Task: estimate the GGA-PBE result for VNi in No. 123.
Answer: ρ 7.65 g/cm^3, energy above the convex hull of competing phases 22 meV atom⁻¹, E_coh 5.26 eV per atom and Fermi-level density of states 0.97 per eV per atom

Task: estimate the r2SCAN+U result for VF2 in Pbcn.
Answer: ρ 4.01 g/cm^3 and energy above the convex hull of competing phases 9 meV atom⁻¹
As measured, VF2 (P42/mnm) has a density of 3.96 g/cm³ (293 K).

Task: estimate the GGA-PBE result for Bi2Sn2Sb2Te2Se3 in No. 166.
Answer: ρ 6.69 g/cm^3, energy above the convex hull of competing phases 9 meV atom⁻¹, E_coh 2.97 eV per atom and Fermi-level density of states 0.038 per eV per atom

Q: What does r2SCAN+rVV10 give for tetragonal SrCuO2?
A: The ρ is 5.85 g/cm^3, the energy above the convex hull of competing phases is -5 meV atom⁻¹ and the E_coh is 4.93 eV per atom.
In experiments on SrCuO2 (Cmcm), the density is 5.32 g/cm³ (single crystal, X-ray density).

Task: estimate the r2SCAN meta-GGA result for Li4HgS3 in P4/mmm.
Answer: ρ 3.12 g/cm^3, energy above the convex hull of competing phases 30 meV atom⁻¹ and E_coh 3.12 eV per atom

Q: What does r2SCAN+rVV10 give for K2NiO3 in No. 71?
A: The ρ is 3.23 g/cm^3, the energy above the convex hull of competing phases is 128 meV atom⁻¹, the E_coh is 3.75 eV per atom and the Fermi-level density of states is 0.26 per eV per atom.

Q: What does r2SCAN meta-GGA give for L21 ThAu2In?
A: The ρ is 13.49 g/cm^3, the energy above the convex hull of competing phases is -44 meV atom⁻¹, the E_coh is 4.49 eV per atom and the Fermi-level density of states is 0.48 per eV per atom.

Task: estimate the r2SCAN meta-GGA result for ReFeP in No. 62.
Answer: ρ 11.08 g/cm^3, energy above the convex hull of competing phases 230 meV atom⁻¹, E_coh 5.28 eV per atom and Fermi-level density of states 0.51 per eV per atom

Q: What does vdW-DF3-opt2 give for ScOBr in No. 59?
A: The ρ is 3.88 g/cm^3 and the energy above the convex hull of competing phases is -33 meV atom⁻¹.

Q: What does r2SCAN+U give for CoInF3 in No. 221?
A: The ρ is 5.43 g/cm^3 and the energy above the convex hull of competing phases is 158 meV atom⁻¹.

Q: What does r2SCAN meta-GGA give for Mn3As in Cmcm?
A: The ρ is 7.03 g/cm^3, the energy above the convex hull of competing phases is 157 meV atom⁻¹, the E_coh is 3.26 eV per atom and the Fermi-level density of states is 0.53 per eV per atom.

Q: What does r2SCAN meta-GGA give for AgBa2F6 in No. 139?
A: The ρ is 5.65 g/cm^3, the energy above the convex hull of competing phases is 49 meV atom⁻¹, the E_coh is 4.55 eV per atom and the Fermi-level density of states is 0.08 per eV per atom.

Task: estimate the r2SCAN meta-GGA result for Nb3Rh in No. 223.
Answer: ρ 9.29 g/cm^3, E_coh 6.50 eV per atom and Fermi-level density of states 0.56 per eV per atom

Q: What does GGA-PBEsol give for BaMnFeAs2 in No. 119?
A: The ρ is 6.67 g/cm^3 and the Fermi-level density of states is 0.49 per eV per atom.

Q: What does r2SCAN+rVV10 give for Sr4Cu2Fe2O9 in No. 12?
A: The ρ is 5.51 g/cm^3, the energy above the convex hull of competing phases is 61 meV atom⁻¹ and the E_coh is 5.20 eV per atom.

Task: estimate the r2SCAN meta-GGA result for Pr10Si6O20(CN2)N4 in No. 1.
Answer: ρ 5.59 g/cm^3 and energy above the convex hull of competing phases 38 meV atom⁻¹

Q: What does r2SCAN meta-GGA give for MgNb2O4 in No. 58?
A: The ρ is 5.83 g/cm^3, the energy above the convex hull of competing phases is -10 meV atom⁻¹ and the E_coh is 6.46 eV per atom.

Q: What does r2SCAN+U give for ZnMn(CO3)2 in No. 148?
A: The ρ is 4.06 g/cm^3 and the energy above the convex hull of competing phases is 1 meV atom⁻¹.

Task: estimate the r2SCAN meta-GGA result for TiVGaN in No. 164.
Answer: ρ 6.21 g/cm^3, energy above the convex hull of competing phases 35 meV atom⁻¹, E_coh 5.34 eV per atom and Fermi-level density of states 0.45 per eV per atom

Q: What does GGA-PBE give for TmNi2Si2 in I4/mmm?
A: The ρ is 7.72 g/cm^3, the energy above the convex hull of competing phases is -68 meV atom⁻¹ and the Fermi-level density of states is 0.63 per eV per atom.

Q: What does r2SCAN meta-GGA give for ScTiFe4 in No. 216?
A: The ρ is 6.27 g/cm^3, the energy above the convex hull of competing phases is -8 meV atom⁻¹, the E_coh is 4.78 eV per atom and the Fermi-level density of states is 0.41 per eV per atom.

Q: What does r2SCAN+rVV10 give for Na4O(OH)2 in No. 12?
A: The ρ is 2.03 g/cm^3, the energy above the convex hull of competing phases is 57 meV atom⁻¹ and the E_coh is 3.36 eV per atom.

Task: estimate the GGA-PBE result for Li2Cu2HfS4 in No. 121.
Answer: ρ 4.02 g/cm^3 and E_coh 4.20 eV per atom

Task: estimate the r2SCAN meta-GGA result for Bi2O2(CN2) in No. 69.
Answer: ρ 7.72 g/cm^3, energy above the convex hull of competing phases 235 meV atom⁻¹ and E_coh 4.35 eV per atom

Q: What does r2SCAN meta-GGA give for CsMnCrBr6 in No. 194?
A: The ρ is 4.22 g/cm^3, the energy above the convex hull of competing phases is 232 meV atom⁻¹ and the E_coh is 2.86 eV per atom.

Task: estimate the r2SCAN meta-GGA result for URu2Si2 in No. 139.
Answer: ρ 9.95 g/cm^3, energy above the convex hull of competing phases -128 meV atom⁻¹, E_coh 6.31 eV per atom and Fermi-level density of states 0.49 per eV per atom
In the lab, it shows a density of 10.1 g/cm³ (body-centred tetragonal).

Task: estimate the GGA-PBEsol result for ThIn in No. 198.
Answer: ρ 10.04 g/cm^3 and Fermi-level density of states 1.38 per eV per atom

Q: What does r2SCAN meta-GGA give for CsCuF6 in No. 148?
A: The ρ is 3.94 g/cm^3, the energy above the convex hull of competing phases is 23 meV atom⁻¹ and the E_coh is 2.88 eV per atom.

Q: What does r2SCAN meta-GGA give for Gd2Au2Sn in P42/mnm?
A: The ρ is 11.46 g/cm^3, the energy above the convex hull of competing phases is 36 meV atom⁻¹, the E_coh is 4.49 eV per atom and the Fermi-level density of states is 0.44 per eV per atom.

Q: What does r2SCAN meta-GGA give for BaRh2Ge2 in No. 139?
A: The ρ is 7.58 g/cm^3, the E_coh is 4.96 eV per atom and the Fermi-level density of states is 0.22 per eV per atom.

Task: estimate the r2SCAN meta-GGA result for BaGe2S4 in No. 12.
Answer: ρ 3.07 g/cm^3 and E_coh 3.97 eV per atom

Task: estimate the r2SCAN+U result for Ag3Mo2F20 in P4/m.
Answer: ρ 2.62 g/cm^3